Computed values

At the transition-state theory on optB88-vdW//r2SCAN+rVV10 (no better than guessing on published processes) level, the initial uptake of (benzene)(1,3-cyclohexadiene)ruthenium after the inhibitor butanethiol (100 Pa; a layer with a one-molecule gap in each cell wherever it stays) on bare TiN(100) vs. amorphous SiO2 (4.1 OH nm⁻²) (P_prec = 10 Pa) (remark: r2SCAN+rVV10 missed its lab check on sticking probabilities; first steps on ideal surfaces, not a film's selectivity; one patch of a glass that a learned potential made; the limits are for a further step that takes 1 s or no time; the slab has a lower form; this approach missed its lab check on selectivity; uptake on SiO2 may be too low; uptake on TiN(100) is rough) shows a lower bound of log10 of the TiN(100)-to-SiO2 uptake-rate ratio at 150 °C of -46.2, a lower bound of log10 of the TiN(100)-to-SiO2 uptake-rate ratio at 250 °C of -37.7, a lower bound of log10 of the TiN(100)-to-SiO2 uptake-rate ratio at 350 °C of -31.7, an upper limit of the base-10 logarithm of the uptake rate on TiN(100) relative to SiO2 at 150 °C of -45.1, an upper limit of the base-10 logarithm of the uptake rate on TiN(100) relative to SiO2 at 250 °C of -33.8 and an upper limit of the base-10 logarithm of the uptake rate on TiN(100) relative to SiO2 at 350 °C of -26.1.